DFT results

| compound | space group | functional | remark | net magnetization [Bohr magnetons per atom] |
|---|---|---|---|---|
| orthorhombic perovskite zinc metagermanate | - | r2SCAN+rVV10 | - | 0.00 |
| SnNa4Ge2S6 | C2 | HSE06 | - | 0.00 |
| Sc4GeTe4 | C2/m | r2SCAN+rVV10 | - | 0.00 |
| Bi4Sb3Te | P-3m1 | r2SCAN+rVV10 | - | 0.00 |
| MgLi2Cl4 | Imma | HSE06 | - | 0.00 |
| AlAgGeO4 | R3c | r²SCAN | - | 0.00 |
| La5NaTe8 | I-4 | HSE06 | - | 0.00 |
| La3CSb | Cmcm | r²SCAN | the magnetic order is undecided | 0.31 |
| β-aluminum titanate | - | r2SCAN+U | - | 0.00 |
| Zr6BaO13 | P-1 | r2SCANh | - | 0.00 |
| NiGeTeO6 | P-31c | r2SCAN+U | - | 0.00 |
| NaAs | P212121 | HSE06 | - | 0.00 |
| V2In2O7 | C2/m | r2SCAN+U | the magnetic order is undecided | 0.18 |
| BaFe2OS2 | Pmmn | r²SCAN | - | 0.00 |
| InSe3 | P1 | HSE06 | - | 0.00 |
| ZrCu2Te3 | C2/m | r2SCAN+rVV10 | - | 0.00 |
| Ga2Co5Fe | I4/mmm | r2SCAN+rVV10 | - | 1.36 |
| Rb3Au4 | Cmcm | r2SCAN+rVV10 | - | 0.00 |
| LiCaAl3N4 | I41/a | r²SCAN | - | 0.00 |
| calcite-type magnesium carbonate | - | r2SCAN+rVV10 | - | 0.00 |
| InSb3S6 | Cmc21 | HSE06+D3 | - | 0.00 |
| Mg3CuO4 | I4/mmm | r²SCAN | the magnetic order is undecided | 0.12 |
| In5CdTm2 | P4/mmm | r²SCAN | 4f moments left out | 0.00 |
| orthorhombic zinc silicon nitride | - | r2SCAN+rVV10 | - | 0.00 |
| Mn13Li11O32 | C2/m | r2SCAN+U | the magnetic order is undecided | 0.68 |
| Bi2Ba5O2 | Cc | r2SCAN+rVV10 | - | 0.00 |
| Hg2CuBS4 | I-4 | HSE06 | - | 0.00 |
| CrNi2Se4 | Imma | r²SCAN | - | 0.34 |
| SnCu2O3 | Cmc21 | r²SCAN | - | 0.00 |
| VBiCa2O6 | Cmc21 | r²SCAN | - | 0.00 |
| ZnCdMg2S4 | I-42m | HSE06 | - | 0.00 |
| GaLa2Te | Cmcm | r2SCAN+rVV10 | - | 0.00 |